crystal	space group	functional	result
NaLi3WO5	P-1, triclinic	DFT-HSE06	calculated energy band gap 5.05 eV
SrCu2ZnSe3(111) surface	Pnma, orthorhombic	DFT-r2SCAN	surface formation energy 0.42 J/m2